Within DFT (r2SCAN), cubic Ca3ZnO (Pm-3m, no. 221) is found to have a bulk modulus K of 51 GPa. rhombohedral Mg8Co3Cu5Sb8 (R3m, no. 160) was studied in DFT (r2SCAN), where its density equals 5.97 g/cm³, its ΔE vs. competing phases equals 53 meV per atom, its cohesion energy equals 3.09 eV per atom and its density of states at the Fermi level equals 0.27 per eV per atom. Within r2SCAN+rVV10, Mn3Te2Cl4 (P21/c) is found to have a mean atomic volume of 24.7 Å^3/atom. Within DFT (r2SCAN), monoclinic V33Cr3B16As6 (C2, no. 5) is found to have a magnetic moment per atom of 0.00 μB per atom. Within DFT (r2SCAN), K3SrF5 (P4/nmm) is found to have a mean atomic volume of 17.5 Å^3/atom. monoclinic BiRuF7 (P21/c, no. 14) was studied in r2SCAN+rVV10 (remark: the magnetic order is undecided), where its magnetic moment per atom equals 0.00 μB per atom. cubic Ca3LaGaSb4 (P-43n, no. 218) was studied in DFT (r2SCAN), where its calculated minimum direct energy gap equals 0.18 eV. Within DFT (PBEsol), a (110)-oriented orthorhombic Hf2Co2H surface (Cmce, no. 64) is found to have an E_vac − E_F of 3.66 eV. Within r2SCAN+rVV10, the (20-1) surface of Ti2CrCoAs2 (P21/m) is found to have an E_vac − E_F of 3.69 eV. NiZrN2 (Pnma) was studied in DFT (r2SCAN), where its mean atomic volume equals 12.3 Å^3/atom. rhombohedral Mg2P3I (R-3m, no. 166) was studied in DFT (r2SCAN), where its mean atomic volume equals 33.1 Å^3/atom. rhombohedral CaY2ZrO6 (R3, no. 146) was studied in DFT (r2SCAN), where its mean atomic volume equals 14.0 Å^3/atom. orthorhombic CeCoB4 (Pbam, no. 55) was studied in hybrid DFT (HSE06), where its calculated bandgap equals 0.00 eV. Within DFT (r2SCAN), monoclinic Y2MoO6 (spin-restricted) is found to have a density of 5.35 g/cm³ and a cohesion energy of 6.64 eV per atom. monoclinic SrN (C2/m, no. 12) was studied in DFT (r2SCAN) (remark: not an altermagnet), where its spin polarisation of the current along its most favourable direction equals 0.00 %, its largest altermagnetic band splitting equals 0.00 eV and its average altermagnetic spin splitting equals 0.000 eV. Within r2SCAN+rVV10, monoclinic SnMo2Se5 (P21, no. 4) is found to have a calculated bandgap of 0.78 eV. orthorhombic Sc2Au4ZnAl (Pmma, no. 51) was studied in DFT (r2SCAN), where its mean atomic volume equals 18.2 Å^3/atom. monoclinic Ni2MoSe5 (P2/c, no. 13) was studied in r2SCAN+rVV10, where its magnetic moment per atom equals 0.04 μB per atom. orthorhombic MnInSi (Pnma, no. 62) was studied in DFT (r2SCAN), where its magnetic moment per atom equals 0.00 μB per atom. rhombohedral CaFeIn3O4 (R3m, no. 160) was studied in DFT (r2SCAN), where its mean atomic volume equals 18.2 Å^3/atom. trigonal Cu5FeAlRh5O13 (P3m1, no. 156) was studied in r2SCAN+U, where its bulk modulus K equals 187 GPa. tetragonal Rh4O3 (P42/nmc, no. 137) was studied in DFT (r2SCAN), where its mean atomic volume equals 11.9 Å^3/atom. Within DFT (r2SCAN), HfFeZn2 (Pnma) (remark: the magnetic order is undecided) is found to have a magnetic moment per atom of 0.00 μB per atom. cubic InAl3As4 (P-43m, no. 215) was studied in DFT (r2SCAN), where its density equals 4.26 g/cm³, its ΔE vs. competing phases equals 11 meV per atom and its cohesion energy equals 3.64 eV per atom.